First-principles data

interstitial F in a stack of orthorhombic Hf0.5Zr0.5O2 between W(001) electrodes with 6.0 more O per nm², at interface 1, 2.5 Å away from the last atomic plane of the electrode, 7.5×10¹³ cm⁻² by LAK (remark: one site in one model; the defect moves or rebonds away from this site; includes a wider rearrangement of the stack; only its sign was checked against measurements) => change in electron barrier height, ΔΦ_B,n (positive = higher EWF) 0.18 eV
a 3-atom Mo cluster on monolayer 1T-SnS2, unreacted with the surface by PBEsol (remark: the same calculation in r2SCAN+rVV10 missed its lab check; a much lower form may have been missed; rests on an intact structure that is metastable against reacting with the surface; the flat form isn't level) => energy of the heaped or upright form less the flat-lying form 1.62 eV
ZrRuP in Pnma, orthorhombic, r²SCAN geometry, b < a < c setting by HSE06 + Boltzmann transport with a constant relaxation time (remark: the same calculation in r2SCAN missed its lab check on Hall coefficients for a constant mean free path) => initial slope dρ_H/dB of the ordinary Hall resistivity for B ∥ a at 295 K (negative if electron-like) -0.687 ×10⁻¹⁰ m³/C, ordinary low-field Hall coefficient R_H for B ∥ b at 295 K (negative for electrons) 0.511 ×10⁻¹⁰ m³/C, low-field ordinary R_H (295 K, H ∥ c) -0.380 ×10⁻¹⁰ m³/C, direction-averaged initial slope dρ_H/dB of the ordinary Hall resistivity at 295 K (negative if electron-like) -0.186 ×10⁻¹⁰ m³/C
reaction Ru(acac)3* + H* → Ru(acac)2* + Hacac* on Ru(10-11), Hacac: acetylacetone (enol), acac: acetylacetonate by optB88-vdW//rev-vdW-DF2 (remark: this method puts whole depositions too far uphill; close to its periodic image, so may depend on the cell's size) => reaction energy with each species adsorbed separately 0.17 eV
amorphous SiO2 of low density, one triplet O2 molecule, at one cell's bottleneck, centred 3.41 Å from the nearest atom of the undisturbed glass, closest contact O to O 3.04 Å by PBE0-D3(BJ) on r2SCAN+rVV10 geometries (remark: not checked against measurements; the glass is a bond-switching model; the search can miss sites where the gas takes an electron or reacts; the top is approximate, as no saddle converged) => activation energy of permeability (peak of the lowest-barrier path across the glass, gas-phase reference) -0.14 eV, E_TS − E_min for diffusion (TS: highest point of the easiest path through the glass, min: lowest-energy site) 0.09 eV
amorphous In-Ga-Zn oxide (In:Ga:Zn = 4:2:3), Zn atom (bonded to 5 O at 1.96 to 2.47 Å), defect-free, quenched sample 6 by LAK on r2SCAN geometries (remark: such values missed their lab check; a learned potential made the glass) => zinc-67 quadrupolar coupling C_Q 13.0 MHz
charge-compensated Ca-doped tetragonal Hf0.5Zr0.5O2 (P42/nmc) with Ca on 6.25% of cation sites and vacancies on 3.12% of O sites, in-plane lattice fixed to the polar phase's (111) plane at -2% biaxial strain, most stable orientation of this phase, one Hf15Zr15Ca2O62 special quasirandom structure by r2SCAN+rVV10 (remark: not checked against measurements; the tetragonal cell is distorted, and is tetragonal only on average) => tr(ε_∞)/3 4.77
beta-LiAl in Fd-3m by PBEsol + Boltzmann transport with electron-phonon scattering (remark: the same calculation in r2SCAN missed its lab check on Hall coefficients for a constant mean free path) => low-field Hall coefficient R_0 at T = 295 K 16.7 ×10⁻¹⁰ m³/C, μ_Hall (T = 295 K, e-ph scattering only) 49 cm² V⁻¹ s⁻¹
single Mo adatom on Cu(100) with 0.25 ML Co substituted into the top layer by PBEsol (remark: functionals disagree on its spin; the added element's arrangement is assumed) => closest Cu separation at the diffusion saddle point (lowest-barrier hop) 2.38 Å, perpendicular height at the transition state for the most favourable hop, referenced to the clean surface's highest atom 1.82 Å, Bader partial charge at the lowest-barrier hop's transition state 0.37 e, adatom spin moment magnitude (Hirshfeld) at the lowest-barrier hopping saddle point 3.65 μB
interstitial H in amorphous In-Ga-Zn oxide (In:Ga:Zn = 2:1:2) by HISS (remark: a learned potential made the glass; not checked against measurements) => σ over sites of the lowest single-hop barrier, proton hopping to another O, charge +1 0.31 eV
O vacancy with added H near the interface of amorphous Al2O3 on β-Ga2O3(-201), 1.1 Å from interface 1 on the amorphous Al2O3 side by r²SCAN (remark: one site in one model; a lower structure may be missing; the passivant doesn't stay bonded at the defect; a nearby site is lower; a lower state of another sort isn't counted; not checked against measurements) => binding energy (positive if bound) relative to a free H atom (Fermi level at the VBM of β-Ga2O3) 4.14 eV, binding energy (positive if bound) relative to a free H atom (Fermi level at mid-gap of β-Ga2O3) 2.63 eV
an isolated pair of neutral K and Hg atoms, lowest electronic state found, relative to the separate atoms by scalar-relativistic LDA (remark: not checked against measurements) => potential energy of interaction with the atoms 0.7 Å apart 694.0 eV, potential energy of interaction with the atoms 0.8 Å apart 415.8 eV, potential energy of interaction with the atoms 0.9 Å apart 258.0 eV, potential energy of interaction with the atoms 1 Å apart 165.8 eV, potential energy of interaction with the atoms 1.1 Å apart 109.4 eV, potential energy of interaction with the atoms 1.2 Å apart 73.37 eV
the aqueous conversion of [Bi(CH3N5)(OH)(H2O)5]²⁺ (distorted pentagonal bipyramidal, singlet, ligand bound by 1 ring N, protonated at ring N) to [Bi(CH3N5)(OH)(H2O)4]²⁺ (pentagonal pyramidal, singlet, ligand bound by 1 ring N, protonated at ring N), balanced by liquid water; ligand, in any protonation state: 5-aminotetrazolate by PBE0-D3(BJ)/SMD//B3LYP-D4 with no outer waters (remark: not checked against measurements) => standard-state Gibbs free energy change (25 °C) -1.3 kJ mol⁻¹
breakup of surface-bound SiH3I into surface-bound SiH2I and H fragments on (021)-oriented, Si-terminated C49 TiSi2 (crystal axes chosen so that a < c < b) by harmonic transition-state theory on optB88-vdW//rev-vdW-DF2 (remark: the same calculation in rev-vdW-DF2 missed its lab check on barriers; it probably has a faster way to split; further bonds break past the saddle) => log10 of the rate constant of the forward reaction in s⁻¹ at 200 °C 12.1, log10 of the rate constant of the forward reaction in s⁻¹ at 300 °C 12.1, log10 of the rate constant of the forward reaction in s⁻¹ at 400 °C 12.1, base-10 logarithm of the per-site reverse rate constant in s⁻¹ at 300 °C and unit coverages 3.0, log10 of the reaction probability per incident gas molecule at 300 °C -1.2
beta-Si3N4 in P63/m, As on Si's site, net spin 1 μB at charge 0 and 0 μB at charge -1, in a metastable form at charge -1 by HSE06 (remark: one charge is never the lowest (negative U); one vibration describes it poorly; from an extrapolated curve; such barriers missed their lab check, and real ones can be far lower) => classical hole-capture energy barrier from the crossing of the configuration-coordinate curves, initial charge -1 1.49 eV
amorphous In-Ga-Zn-O (In:Ga:Zn = 1:2:1), O atom (bonded to 1 In and 2 Ga; 2.51 Å from the defect) at interstitial H (charge -1; as H on metal; nearest metals In at 1.8 Å, Ga at 2.2 Å, Ga at 2.7 Å, Zn at 3.1 Å and In at 3.1 Å) by HSE06 on r2SCAN geometries (remark: such values missed their lab check; a learned potential made the glass; usually not the lowest form at this charge) => ¹⁷O quadrupolar coupling constant C_Q 4.59 MHz
amorphous In-Ga-Zn-O (In:Ga:Zn = 2:1:1), O atom (bonded to 1 In, 1 Ga and 1 Zn; 2.86 Å from the defect) at an O vacancy (charge 0; the missing O was bonded to 2 Ga and 1 Zn; nearest metals Ga at 1.4 Å, Ga at 1.5 Å, Zn at 2.1 Å, Ga at 2.8 Å and Ga at 3.7 Å) by r²SCAN (remark: not checked against measurements; a learned potential made the glass; with the core hole its sign may differ) => O 1s BE shift (initial state only) vs. mean O BE of the defect-free film 0.11 eV, initial-state chemical shift of the O 1s XPS binding energy from the same atom's defect-free value 0.15 eV
AlN (wurtzite), Sc content 33.3% of cation sites, (0001)-oriented film at +3% biaxial strain, single Al32Sc16N48 special quasirandom structure, monodomain by LDA (remark: not checked against measurements) => e31 -0.91 C m⁻², e15 -0.09 C m⁻², effective e31 of a clamped film -7.03 C m⁻²
hcp Ru(0001) with a thin SiO2 capping layer generated by melt-quench, layer areal density 38 atoms/nm², average of 2 samples, 101 Å² in-plane cell by LAK + Boltzmann transport (remark: the same calculation in r2SCAN missed its lab check; a learned potential made the layer) => non-specularity 1 − p of electron scattering (0 if specular) 0.496, thickness-normalised excess resistivity Δρ·d for one surface of a thick film 3.56 μΩ cm nm
gas-phase dissociative ionization e⁻ + 1,3-C4H6 → CH2CHCHCH + H⁺ + 2 e⁻, parent molecule: 1,3-butadiene by CCSD(T)//ωB97X-D3(BJ) => thermodynamic energy threshold E_thr at 0 K 18.36 eV
free-standing 1T-PtSe2 monolayer with Au at the Se site by r2SCAN+rVV10 (remark: depends on the cell's size; a lower bound, as the guest's own compounds aren't counted; not checked against measurements) => E_form of the neutral defect, Pt-rich, Au reference: fcc bulk 1.71 eV, E_form of the neutral defect, Se-rich, Au reference: fcc bulk 2.24 eV
gas-phase dissociative electron attachment e⁻ + Zr(SMe)4 → Zr(SMe)3⁻ + SMe by B2GP-PLYP-D3(BJ)//ωB97X-D3(BJ) (remark: not checked against measurements) => thermodynamic energy threshold E_thr at 0 K 2.94 eV
amorphous In-Ga-Zn-O (In:Ga:Zn = 10:1:1), O atom (bonded to 2 In and 1 Ga; 3.02 Å from the defect) at interstitial H (charge -1; as a hydroxyl; nearest metals In at 2.6 Å, In at 2.6 Å, In at 2.8 Å, In at 2.9 Å and In at 3.0 Å) by r²SCAN (remark: not checked against measurements; a learned potential made the glass; it may ionize in a larger cell; metals trap two of the electrons, and in HSE06 such forms are almost never as stable as charge +1; includes a lasting rearrangement of the glass; without the cell's charged background, about 0.2 eV higher per unit of positive charge; with the core hole its sign may differ) => O 1s BE shift (initial state only) vs. mean O BE of the defect-free film 0.45 eV, initial-state chemical shift of the O 1s XPS binding energy from the same atom's defect-free value 0.28 eV
(Al, Ta) co-doped monoclinic ZrO2 (P21/c) with 6.25% Al and 6.25% Ta on the cation sites, zero external stress, random alloy modelled by one Zr28Al2Ta2O64 SQS by r2SCAN+rVV10 (remark: not checked against measurements) => B_H 195 GPa, G_VRH 86 GPa